Computed values

B3LYP-D4/C-PCM run on cleavage of the Al–N bond by aqueous OH⁻ in the Al(OH)2(H2O)-NH2 cluster model of AlN, 1 M etchant, +3 explicit H2O, hydrolytic cleavage (remark: this method missed its lab check; the metal has fewer neighbors than in many solids, so may react far more easily than its film; the metal may hold too few waters; ωB97M-V's barriers on metals are below measured ones) finished: Gibbs free energy increase at 25 °C between the two points that define the ωB97M-V barrier = 1.5 kJ/mol
r2SCAN+rVV10 with HSE06 band edges run on stibnite diantimony trisulfide, point defect Te_S, Wyckoff position 4c, coordinated by 3 Sb at an average distance of 2.63 Å (remark: a lower state may be missing; a further charge may be stable) finished: highest thermodynamically stable charge state = 2 e
r2SCAN+rVV10 run on In adatom on Al(111) finished: minimum adatom–Al distance in the ground-state adsorption geometry = 2.87 Å, height above the topmost atom of the clean surface at the most stable adsorption site = 2.27 Å, magnitude of the Hirshfeld atomic spin population N↑ − N↓ of the adatom at the minimum-energy site = 0.00 Bohr magnetons, hcp versus fcc hollow energy difference, hcp minus fcc = -0.024 eV
HSE06 on r2SCAN geometries run on amorphous indium gallium zinc oxide with an atomic ratio of In:Ga:Zn = 2:3:1, O atom (bonded to 1 In, 1 Ga and 1 Zn; 2.60 Å from the defect) at interstitial H (charge +1; as a hydroxyl; nearest metals Ga at 2.6 Å, Ga at 2.6 Å, In at 2.7 Å, Zn at 2.8 Å and Ga at 2.8 Å) (remark: such values missed their lab check; a learned potential made the glass; includes a lasting rearrangement of the glass) finished: ¹⁷O QCC (C_Q) = 4.28 MHz
HSE06 hybrid DFT run on rutile germanium(IV) oxide, point defect Hg_Ge, charge 0, spin 1, about D2h symmetry, nucleus: Hg with 6 O at 2.06 to 2.08 Å, part of the defect and with the most spin (remark: the isotropic part lacks core polarization) finished: ¹⁹⁹Hg hyperfine tensor eigenvalue of smallest absolute value = -1302 MHz, ¹⁹⁹Hg principal hyperfine constant A2 (middle in magnitude) = -1302 MHz, largest-magnitude principal value of the ¹⁹⁹Hg hyperfine tensor = -1366 MHz
optB88-vdW//rev-vdW-DF2 run on MoO2Br2* → MoO2Br* + Br* on Mo(321) already carrying 10.8 × 10¹⁴ O adatoms/cm², supercell area of 1.11 nm² (remark: the same calculation in rev-vdW-DF2 missed its lab check on clean surfaces' barriers; the layer rearranges into a higher form than its reference, and a lower one may exist; the clean surface's value is doubtful) finished: difference in gas-referenced transition-state energy between the covered and clean surfaces (covered − clean) = 3.36 eV
HSE06 hybrid DFT run on near-interfacial V_O in an amorphous La2O3/SiO2 bilayer, both layers amorphous, site in the amorphous La2O3 film, 3.1 Å off interface 1, CN = 4 (La) (remark: one site in one model) finished: net spin moment, q = +1 = 1 Bohr magnetons, R_min(La-La) across the vacancy (charge +1) = 3.92 Å, maximum Hirshfeld spin moment on a single atom (La), charge state +1 = 0.32 Bohr magnetons
r2SCAN meta-GGA run on Si-site Sn near the boundary between SiO2 and polar-face 4H-SiC, 1.2 Å into the amorphous SiO2 from interface 2, the C face, (000-1), of 4H-SiC against SiO2, at a site bonded to 1 C + 3 O, Fermi level at the VBM of 4H-SiC, against grey Sn and Si (remark: one site in one model; includes a wider rearrangement of the stack; its depth differs with its charge; not checked against measurements) finished: ΔEf, charge state -1 = 7.06 eV, ΔEf, charge state -2 = 9.49 eV
DFT-LDA run on AlN with dual cation substitution by Ca (8.33%) and Hf (8.33%) in the layered-hexagonal (h-BN-type) phase, layers held planar, epitaxially strained to the (0001) plane of the wurtzite phase at -2% biaxial strain, single Al40Ca4Hf4N48 SQS (remark: not checked against measurements) finished: lattice parameter a = 3.122 Å, c-axis lattice parameter = 4.599 Å
PBE0-D3(BJ)/SMD//B3LYP-D4 run on cleavage of the Si–Ge bond by aqueous F⁻ in the Si(GeH3)(SiH3)(OH)-GeH3 cluster model of SiGe, 3 additional explicit water molecules, 1 M etchant, associative mechanism (remark: this method missed its lab check; no saddle was found, so a constrained structure stands in for it) finished: G(TS2) − G(separated reactants) for the Si–Ge bond-breaking step at 25 °C = 50.1 kJ/mol
ωB97M-V/SMD//B3LYP-D4 run on the aqueous cleavage of the B-O bond of B(OH)2-OPO(OH)2 (a cluster model of borophosphosilicate glass) by H3PO4, 3 further explicit waters, etchant at 1 mol/L, associative path (remark: this method missed its lab check) finished: Gibbs free energy of the reactant complex relative to the separated reactants at 25 °C = 3.9 kJ/mol, first transition-state Gibbs energy referenced to infinitely separated reactants (boron–oxygen bond formation and 2 hydrogen transfers, 25 °C) = 17.0 kJ/mol, free-energy difference at 25 °C (first intermediate, an adduct, minus separated reactants) = -8.4 kJ/mol, Gibbs energy ΔG of transition state 2 (transfer of hydrogen) relative to the infinitely separated reactants at 25 °C = -3.2 kJ/mol, free energy of intermediate 2 (an adduct) with respect to the isolated reactants at 25 °C = -6.3 kJ/mol, ΔG‡ for B-O cleavage with H transfer via TS3 measured from the separated reactants at 25 °C = 11.3 kJ/mol
rev-vdW-DF2 run on α-cristobalite SiO2(101) with 4.9 single silanols per nm², band of the bend of MoH bonded to three Cl and O (one mode per cell) at the reacting site after the step O-MoCl4* + SiH4 → O-MoHCl3* + SiH3Cl (earlier: MoCl5 binds at O-H and loses Cl as HCl), 1.6 nm² cell (remark: such values missed their lab check in r2SCAN+rVV10; the product may have lower forms) finished: harm. freq. = 816 cm-1
transition-state theory on PBE0-D3(BJ) run on gas-phase reaction Cr(iPr-amd)3 + H2O → Cr(OH)(iPr-amd)2 + HiPr-amd, iPr-amd: N,N'-diisopropylacetamidinato (remark: not checked against measurements; the saddle lies below the separated products; the barrier from the reactants' complex may be much higher) finished: log10(k′/s⁻¹), with k′ the pseudo-first-order rate constant at 100 Pa co-reactant and 400 °C = -2.2
rev-vdW-DF2 run on TaF adsorbate on Si-terminated TaSi2(10-12) bearing 3.9 Cl atoms nm⁻², supercell area of 1.53 nm² (remark: this method missed its lab check on clean surfaces) finished: energy of formation from Ta(s), HF(g) and H2(g) = -1.52 eV, shift in adsorption energy vs. the clean surface (positive if weaker) = 0.10 eV
DFT (PBEsol) run on N,H-codoped polar orthorhombic ZrO2 (Pca2_1) with N on 3.12% and H on 3.12% of the anion sites, mechanically free, Zr32O60N2H2 cell, homogeneous polarization reversal along the pathway through the tetragonal polymorph (remark: not checked against measurements) finished: transition-state energy for polarization switching, relative to the initial polar state = 34.8 meV per formula unit, relative energy of the reversed state (initial state = 0, dopants not redistributed) = 0.1 meV per formula unit, ferroelectric polarization Ps along c, half of the total reversal 2P_s = 51.3 μC/cm²
RPBE on r2SCAN+rVV10 geometries run on wurtzite Ga0.67Sc0.33N(0001) thin-film capacitor with its top and bottom Pd(111) electrodes shorted together, sharp-interface monodomain model, 8 cation planes, ordered supercell with zigzag minority-cation chains, Pd (fcc, Fm-3m) strained to the film's in-plane cell (remark: the same calculation in HSE06 missed its lab check) finished: EC − EF at the interface that the polarisation points away from = 2.06 eV, n-type Schottky barrier with polarisation pointing towards the interface = 1.91 eV, hole barrier height for polarization directed away from the interface = 1.11 eV, depth of the valence-band maximum below the electrode Fermi level (P toward the interface) = 1.27 eV
CCSD(T)//ωB97X-D3(BJ) run on gas-phase dissociative ionization e⁻ + ZrCp(NH2)2 → Zr(NH2)2⁺ + Cp + 2 e⁻ (remark: not checked against measurements) finished: minimum energy thermochemically required for the reaction at 0 K = 10.74 eV
HSE06-D3(BJ)//r2SCAN+rVV10 with a ωB97M-V cluster correction run on germanium (100)-(2×1) with a single bromine on each dimer atom, etch step (*Ge)2(*GeBr)GeBr + Cl(g) → (*Ge)2GeBrCl + *GeBr• (Cl• breaking the Ge-Ge dimer bond), 1.28 nm² supercell (remark: r2SCAN+rVV10 missed its lab check on barriers; a barrierless path may exist; semilocal DFT tends to lower or remove radicals' barriers; without the halogen atom's spin-orbit coupling) finished: ETS relative to the separated reactants = -1.03 eV
RPBE//r2SCAN+rVV10 run on periodic bulk crystal of FeCl2 in C2/m, etch reaction FeCl2(s) + 2 pyridine(g) → FeCl2(py)2(g) (py = pyridine) (remark: only r2SCAN+rVV10 has a lab check's verdict) finished: overall reaction energy per removed atom = -0.97 eV
LAK on r2SCAN geometries run on indium gallium oxide (amorphous, 1 In per 2 Ga), In atom (bonded to 6 O at 2.15 to 2.28 Å), non-defective cell, melt-quench realization 4 (remark: such values missed their lab check, which had only other elements; a learned potential made the glass) finished: nuclear quadrupole interaction constant C_Q(¹¹⁵In) = -107 MHz
HSE06 on r2SCAN geometries run on amorphous indium gallium zinc oxide with an atomic ratio of In:Ga:Zn = 5:1:6, Zn atom (bonded to 4 O; 3.80 Å from the defect) at an O vacancy holding one H (charge -1; as H on metal; the missing O was bonded to 4 In; nearest metals In at 1.5 Å, In at 2.1 Å, In at 2.2 Å, In at 2.5 Å and Zn at 3.7 Å) (remark: such values missed their lab check; a learned potential made the glass; it may ionize in a larger cell; metals trap two of the electrons, and in HSE06 such forms are almost never as stable as charge +1) finished: ⁶⁷Zn quadrupole coupling C_Q (eQV_zz/h) = 13.9 MHz
r2SCAN meta-GGA run on amorphous indium gallium zinc oxide with an atomic ratio of In:Ga:Zn = 1:4:1, O atom (bonded to 2 Ga and 1 Zn; 2.97 Å from the defect) at an O vacancy (charge 0; the missing O was bonded to 1 In, 2 Ga and 1 Zn; nearest metals Ga at 1.5 Å, Zn at 1.8 Å, In at 2.3 Å, Ga at 2.8 Å and Zn at 3.1 Å) (remark: such values missed their lab check; a learned potential made the glass) finished: ¹⁷O QCC (C_Q) = 4.87 MHz, asymmetry parameter η of the electric field gradient tensor = 0.32
DD-PBE0 on HSE06 geometries run on monoclinic hafnium(IV) oxide, (Mg_Hf + W_Hf) complex, charge +1, spin 1/2, about C1 symmetry, nucleus: Mg with 7 O at 2.01 to 2.41 Å, part of the defect, 2.16 Å from the atom with the most spin (remark: this charge is never the stable one; the isotropic part lacks core polarization) finished: A_iso(²⁵Mg) = 2.15 MHz, anisotropic ²⁵Mg hyperfine coupling constant b (A∥ = a + 2b) = -0.25 MHz
ωB97M-V/SMD//B3LYP-D4 run on acid hydrolysis of the Al–P bond in the AlP cluster model AlCl2(H2O)-PH2 by aqueous H3O⁺, 1 M etchant, +3 explicit H2O, hydrolytic cleavage (remark: this method missed its lab check; the metal has fewer neighbors than in many solids, so may react far more easily than its film; the metal may hold too few waters; ωB97M-V's barriers on metals are below measured ones) finished: Δ‡G at 25 °C (greatest increase from the reactants or any preceding local minimum) = 46.0 kJ/mol, base-10 logarithm of the per-bond Eyring rate in s⁻¹ at 25 °C and an etchant concentration of 1 mol L⁻¹ = 4.7